According to rev-vdW-DF2//r²SCAN+rVV10, the reaction O-Ge(OEt)3* + Se(SiMe3)2 → O-Ge(OEt)2(Se(SiMe3))* + SiMe3(OEt) (ligand swap with a co-reactant; following O-H* + Ge(OEt)4 → O-Ge(OEt)3* + EtOH; the grafted Ge is bonded to one O of the surface) on (101) surface of α-cristobalite SiO2 with 4.9 Q³ silanols per nm² (1.63 nm² cell) (remark: not checked against measurements) has an energy barrier relative to the adsorbed reactants of 1.12 eV, a ΔE‡ relative to separated reactants of 0.44 eV, an Ea,rev (from adsorbed products) of 1.48 eV and an overall activation energy (maximum energy increase from any state to any later state, including desorption) of 1.12 eV.